Simulation summary

When ScCoIr2B2 (scandium cobalt iridium boride) (Cmmm) is calculated with r2SCAN, the resistivity–mean free path product along the worst axis is 32.9 ×10⁻¹⁶ Ω m².